Computed values

[B3LYP-D4/C-PCM] intermediate for In-As bond breaking in In(OH)2(H2O)-AsH2, a molecular cluster model of InAs, under acid hydrolysis by H3O⁺ in water, 4 further explicit waters, etchant at 1 mol/L, hydrolysis; at this point: with the bond whole and no new group other than water on the metal: indium–arsenic separation along the bond to the leaving group = 2.734 Å